| compound | system | functional | remark | result |
|---|---|---|---|---|
| a-InGaZnO (In:Ga:Zn = 3:2:1) | O atom (bonded to 1 In and 2 Ga; 2.80 Å from the defect) at interstitial H (charge -1; as a hydroxyl; nearest metals Ga at 2.3 Å, Zn at 2.6 Å, In at 2.7 Å, Ga at 2.7 Å and Ga at 3.0 Å) | HSE06 on r2SCAN geometries | such values missed their lab check; a learned potential made the glass; it may ionize in a larger cell; metals trap two of the electrons, and in HSE06 such forms are almost never as stable as charge +1 | quadrupole coupling C_Q of ¹⁷O 5.70 MHz |
| amorphous Ga2O3 | O atom (bonded to 3 Ga; 2.70 Å from the defect) at an O vacancy holding one H (charge -1; as H on metal; the missing O was bonded to 3 Ga; nearest metals Ga at 1.5 Å, Ga at 1.7 Å, Ga at 2.0 Å, Ga at 3.1 Å and Ga at 3.3 Å) | r²SCAN | such values missed their lab check; a learned potential made the glass; metals trap two of the electrons | quadrupole coupling C_Q of ¹⁷O 6.11 MHz; field-gradient asymmetry η 0.31 |
| indium gallium oxide (amorphous, 1 In per 2 Ga) | O atom (of a hydroxyl; neighbours Ga at 1.97 Å (which has 4 O), In at 2.21 Å (6 O), In at 2.42 Å (6 O); H at 0.995 Å; 1.0 Å from the defect) at interstitial H (charge +1; as a hydroxyl; nearest metals Ga at 2.3 Å, In at 2.6 Å, In at 2.6 Å, Ga at 2.7 Å and Ga at 2.7 Å) | r²SCAN | such values missed their lab check; a learned potential made the glass | quadrupole coupling C_Q of ¹⁷O -3.74 MHz; field-gradient asymmetry η 0.57 |
| indium zinc oxide (amorphous, 5 In per 1 Zn) | O atom (bonded to 3 In; 2.98 Å from the defect) at an O vacancy (charge +2; the missing O was bonded to 3 In and 1 Zn; nearest metals Zn at 2.1 Å, In at 2.4 Å, In at 2.5 Å, In at 2.6 Å and In at 3.1 Å) | HSE06 on r2SCAN geometries | such values missed their lab check; a learned potential made the glass | quadrupole coupling C_Q of ¹⁷O 5.83 MHz |
| amorphous In-Ga-Zn oxide (In:Ga:Zn = 2:3:1) | O atom (bonded to 3 In at 2.08 to 2.14 Å), defect-free, quenched sample 7 | r²SCAN | such values missed their lab check; a learned potential made the glass | quadrupole coupling C_Q of ¹⁷O 4.37 MHz; field-gradient asymmetry η 0.24 |
| amorphous In-Zn oxide (In:Zn = 1:1) | O atom (bonded to 2 In and 2 Zn; 3.34 Å from the defect) at an O vacancy holding one H (charge +1; as H on metal; the missing O was bonded to 1 In and 2 Zn; nearest metals Zn at 1.8 Å, In at 2.1 Å, Zn at 2.4 Å, Zn at 3.4 Å and Zn at 3.5 Å) | r²SCAN | such values missed their lab check; a learned potential made the glass; the structure isn't a minimum in HSE06 | quadrupole coupling C_Q of ¹⁷O 2.81 MHz; field-gradient asymmetry η 0.72 |
| gallium zinc oxide (amorphous, 5 Ga per 1 Zn) | O atom (bonded to 2 Ga and 1 Zn; 3.36 Å from the defect) at two interstitial H from a split H2 (charge 0; as one H on metal and a hydroxyl; the metals nearest to either H are Ga at 1.6 Å, Ga at 2.4 Å, Ga at 2.5 Å, Zn at 2.8 Å and Ga at 3.0 Å) | r²SCAN | such values missed their lab check; a learned potential made the glass | quadrupole coupling C_Q of ¹⁷O 5.16 MHz; field-gradient asymmetry η 0.12 |
| a-InGaZnO (In:Ga:Zn = 1:4:1) | O atom (bonded to 2 Ga and 1 Zn; to 2 Ga and 2 Zn without the defect; 2.70 Å from the defect) at interstitial H (charge -1; as H on metal; nearest metals In at 1.9 Å, Ga at 1.9 Å, Zn at 2.6 Å, Ga at 2.8 Å and Zn at 3.1 Å) | LAK on r2SCAN geometries | such values missed their lab check; a learned potential made the glass; usually not the lowest form at this charge; includes a lasting rearrangement of the glass | quadrupole coupling C_Q of ¹⁷O 5.01 MHz |
| a-InGaZnO (In:Ga:Zn = 2:1:3) | O atom (bonded to 1 In, 1 Ga and 1 Zn at 1.82 to 2.10 Å), defect-free quenched configuration #7 | r²SCAN | such values missed their lab check; a learned potential made the glass | quadrupole coupling C_Q of ¹⁷O 4.97 MHz; field-gradient asymmetry η 0.72 |
| amorphous In-Zn oxide (In:Zn = 1:5) | O atom (bonded to 1 In and 2 Zn; 3.71 Å from the defect) at an O vacancy holding one H (charge +1; as H on metal; the missing O was bonded to 4 Zn; nearest metals Zn at 1.9 Å, Zn at 1.9 Å, Zn at 2.1 Å, Zn at 2.6 Å and Zn at 3.2 Å) | r²SCAN | such values missed their lab check; a learned potential made the glass | quadrupole coupling C_Q of ¹⁷O -3.69 MHz; field-gradient asymmetry η 0.65 |
| amorphous Ga-Zn oxide (Ga:Zn = 1:5) | O atom (bonded to 4 Zn; 3.21 Å from the defect) at an O vacancy (charge 0; the missing O was bonded to 5 Zn; nearest metals Zn at 1.9 Å, Zn at 2.0 Å, Zn at 2.1 Å, Zn at 2.4 Å and Zn at 2.6 Å) | r²SCAN | such values missed their lab check; a learned potential made the glass | quadrupole coupling C_Q of ¹⁷O 3.07 MHz; field-gradient asymmetry η 0.24 |
| gallium zinc oxide (amorphous, 1 Ga per 2 Zn) | O atom (bonded to 4 Zn at 1.90 to 2.07 Å), defect-free quenched configuration #6 | r²SCAN | such values missed their lab check; a learned potential made the glass | quadrupole coupling C_Q of ¹⁷O 1.51 MHz; field-gradient asymmetry η 0.53 |
| indium zinc oxide (amorphous, 2 In per 1 Zn) | O atom (bonded to 3 In and 1 Zn; 2.82 Å from the defect) at interstitial H (charge -1; as a hydroxyl; nearest metals Zn at 2.1 Å, Zn at 2.4 Å, In at 2.7 Å, In at 2.8 Å and In at 2.9 Å) | r²SCAN | such values missed their lab check; a learned potential made the glass; it may ionize in a larger cell; metals trap two of the electrons, and in HSE06 such forms are almost never as stable as charge +1 | quadrupole coupling C_Q of ¹⁷O -2.12 MHz; field-gradient asymmetry η 0.65 |
| a-InGaZnO (In:Ga:Zn = 10:1:1) | O atom (bonded to 3 In; 3.84 Å from the defect) at an O vacancy holding one H (charge -1; as H on metal; the missing O was bonded to 3 In; nearest metals In at 1.8 Å, In at 2.2 Å, In at 2.2 Å, In at 2.9 Å and In at 3.6 Å) | LAK on r2SCAN geometries | such values missed their lab check; a learned potential made the glass; it may ionize in a larger cell; metals trap two of the electrons, and in HSE06 such forms are almost never as stable as charge +1 | quadrupole coupling C_Q of ¹⁷O 5.21 MHz |
| indium gallium oxide (amorphous, 2 In per 1 Ga) | O atom (bonded to 3 In and 1 Ga; 3.21 Å from the defect) at interstitial H (charge +1; as a hydroxyl; nearest metals Ga at 2.4 Å, In at 2.6 Å, Ga at 2.7 Å, In at 2.7 Å and Ga at 2.8 Å) | LAK on r2SCAN geometries | such values missed their lab check; a learned potential made the glass; the sign means little, as η is near 1 | quadrupole coupling C_Q of ¹⁷O -1.62 MHz |
| a-InGaZnO (In:Ga:Zn = 1:3:6) | O atom (bonded to 4 Zn; 2.64 Å from the defect) at interstitial H (charge -1; as H on metal; nearest metals Zn at 1.7 Å, Ga at 1.7 Å, Zn at 2.5 Å, Zn at 2.9 Å and Zn at 3.1 Å) | r²SCAN | such values missed their lab check; a learned potential made the glass; usually not the lowest form at this charge | quadrupole coupling C_Q of ¹⁷O 1.22 MHz; field-gradient asymmetry η 0.76 |
| amorphous Ga-Zn oxide (Ga:Zn = 1:1) | O atom (bonded to 2 Ga and 1 Zn; 2.84 Å from the defect) at an O vacancy (charge 0; the missing O was bonded to 2 Ga and 1 Zn; nearest metals Ga at 1.5 Å, Ga at 1.7 Å, Zn at 2.5 Å, Ga at 3.5 Å and Ga at 3.8 Å) | HSE06 on r2SCAN geometries | such values missed their lab check; a learned potential made the glass | quadrupole coupling C_Q of ¹⁷O 5.31 MHz |
| amorphous In-Ga-Zn oxide (In:Ga:Zn = 4:1:1) | O atom (bonded to 4 In at 2.05 to 2.39 Å), defect-free, quenched sample 7 | r²SCAN | such values missed their lab check; a learned potential made the glass | quadrupole coupling C_Q of ¹⁷O 2.01 MHz; field-gradient asymmetry η 0.74 |
| indium gallium oxide (amorphous, 1 In per 5 Ga) | O atom (bonded to 1 In and 2 Ga; 2.80 Å from the defect) at interstitial H (charge -1; as H on metal; nearest metals Ga at 1.6 Å, Ga at 2.9 Å, In at 3.4 Å, In at 3.4 Å and Ga at 3.5 Å) | HSE06 on r2SCAN geometries | such values missed their lab check; a learned potential made the glass; usually not the lowest form at this charge | quadrupole coupling C_Q of ¹⁷O 5.72 MHz |
| amorphous In-Ga-Zn oxide (In:Ga:Zn = 1:3:2) | O atom (bonded to 2 Ga and 1 Zn at 1.83 to 1.95 Å), defect-free, quenched sample 6 | HSE06 on r2SCAN geometries | such values missed their lab check; a learned potential made the glass | quadrupole coupling C_Q of ¹⁷O 5.88 MHz |
| gallium zinc oxide (amorphous, 2 Ga per 1 Zn) | O atom (bonded to 2 Ga and 1 Zn; 3.58 Å from the defect) at an O vacancy (charge +2; the missing O was bonded to 2 Ga and 1 Zn; nearest metals Ga at 1.8 Å, Zn at 2.3 Å, Ga at 2.4 Å, Ga at 3.1 Å and Ga at 3.1 Å) | HSE06 on r2SCAN geometries | such values missed their lab check; a learned potential made the glass | quadrupole coupling C_Q of ¹⁷O 5.87 MHz |
| indium zinc oxide (amorphous, 1 In per 3 Zn) | O atom (bonded to 2 In and 2 Zn at 1.98 to 2.22 Å), defect-free quenched configuration #5 | r²SCAN | such values missed their lab check; a learned potential made the glass | quadrupole coupling C_Q of ¹⁷O -1.72 MHz; field-gradient asymmetry η 0.54 |
| a-InGaZnO (In:Ga:Zn = 1:2:1) | O atom (bonded to 2 Ga and 1 Zn at 1.88 to 1.95 Å), defect-free quenched configuration #7 | r²SCAN | such values missed their lab check; a learned potential made the glass | quadrupole coupling C_Q of ¹⁷O 5.57 MHz; field-gradient asymmetry η 0.52 |
| a-InGaZnO (In:Ga:Zn = 3:1:1) | O atom (bonded to 1 In, 1 Ga and 1 Zn; 3.96 Å from the defect) at an O vacancy holding one H (charge +1; as H on metal; the missing O was bonded to 3 In; nearest metals In at 2.0 Å, In at 2.1 Å, In at 2.3 Å, Zn at 2.8 Å and Ga at 3.3 Å) | LAK on r2SCAN geometries | such values missed their lab check; a learned potential made the glass; includes a lasting rearrangement of the glass | quadrupole coupling C_Q of ¹⁷O 4.72 MHz |
| indium gallium oxide (amorphous, 3 In per 1 Ga) | O atom (bonded to 3 In and 1 Ga; 2.60 Å from the defect) at an O vacancy holding one H (charge -1; as H on metal; the missing O was bonded to 4 In; nearest metals In at 2.0 Å, In at 2.3 Å, In at 2.3 Å, In at 2.3 Å and In at 3.6 Å) | LAK on r2SCAN geometries | such values missed their lab check; a learned potential made the glass; it may ionize in a larger cell; metals trap two of the electrons, and in HSE06 such forms are almost never as stable as charge +1 | quadrupole coupling C_Q of ¹⁷O 1.93 MHz |
| non-crystalline InGaZnO4 formed by cooling at 3 kelvin per picosecond | O atom (bonded to 2 Ga and 1 Zn; 3.82 Å from the defect) at interstitial H (charge +1; as a hydroxyl; nearest metals Ga at 2.4 Å, Zn at 2.5 Å, In at 2.9 Å, Zn at 3.0 Å and Ga at 3.3 Å) | LAK on r2SCAN geometries | such values missed their lab check; a learned potential made the glass | quadrupole coupling C_Q of ¹⁷O 4.06 MHz |
| a-InGaZnO (In:Ga:Zn = 1:1:2) | O atom (bonded to 2 Ga and 1 Zn at 1.84 to 1.95 Å), defect-free quenched configuration #7 | HSE06 on r2SCAN geometries | such values missed their lab check; a learned potential made the glass | quadrupole coupling C_Q of ¹⁷O 4.87 MHz |
| a-InGaZnO (In:Ga:Zn = 2:1:2) | O atom (bonded to 2 In and 1 Ga; 3.89 Å from the defect) at interstitial H (charge +1; as a hydroxyl; nearest metals In at 2.6 Å, In at 2.7 Å, Ga at 2.7 Å, In at 2.8 Å and In at 3.0 Å) | r²SCAN | such values missed their lab check; a learned potential made the glass; the sign means little, as η is near 1 | quadrupole coupling C_Q of ¹⁷O 3.92 MHz; field-gradient asymmetry η 0.94 |